First-principles data

BeCd2ZnTe4 (space group #82); PET-MAD-S 1.6 (machine-learned potential) (remark: without LO-TO splitting); top zone-centre optical mode 409 cm^-1
Ca3BBiO3 (space group #194); AM05; hole effective mass (harmonic mean over directions) 0.464 m_e